First-principles data

With harmonic transition-state theory on RPBE//rev-vdW-DF2, we obtain for H loss from adsorbed CH3CH2OH to give CH3CH2O* and H* on Ir(111) after preadsorption of 1.9 C5H5 per nm² (cell cross-section 1.61 nm^2) (remark: the layer has a lower arrangement that the search missed; the reactant is unbound in this method, so this means little) a base-10 logarithm of the forward reaction rate constant in s⁻¹ at 200 °C of 6.6, a base-10 logarithm of the forward reaction rate constant in s⁻¹ at 300 °C of 7.5 and a base-10 logarithm of the forward reaction rate constant in s⁻¹ at 400 °C of 8.3.

Calculations on Rh(CH2CHCH2)(CO)2* + O* → Rh(CH2CHCH)(CO)2* + OH* over Rh(111) at an O precoverage of 7.9 per nm² (cell cross-section 1.01 nm^2) with harmonic transition-state theory on r²SCAN+rVV10//rev-vdW-DF2 (remark: the same calculation in rev-vdW-DF2 missed its lab check on clean surfaces' barriers; the layer rearranges into a higher form than its reference, and a lower one may exist; the search may have missed a lower arrangement of the layer; the slab's lower magnetic state isn't used; may be too fast, as any rise to the separated fragments isn't counted) yield a log10 k_fwd (s⁻¹ per site, unit coverages) at 200 °C of -4.0, a log10 k_fwd (s⁻¹ per site, unit coverages) at 300 °C of -1.0 and a log10 k_fwd (s⁻¹ per site, unit coverages) at 400 °C of 1.1.